Computed values

## BaPb$_{2}$Te$_{3}$ (C2/m, #12)
PET-MAD-S 1.6 (machine-learned potential) results
cell volume per atom: 37.7 Å³ per atom

## CaPt$_{3}$P (Pm, #6)
HSEsol results
electronic density of states near the Fermi level (within about 0.4 eV): 0.380 states/eV per atom

## Ta$_{4}$N$_{5}$ (I4/m, #87), Y-on-Ta substitution (YTa), site fraction 1/16
hybrid DFT (HSE06) results
electronic density of states near the Fermi level (within about 0.4 eV): 0.125 states/eV per atom

## Hf$_{2}$Se$_{3}$ (C2/c, #15), (010) face, 5.6 Å slab
DFT (LDA) results
remark: doubtful: it includes the strain energy of another functional's geometry
E$_{surf}$: 0.94 J m-2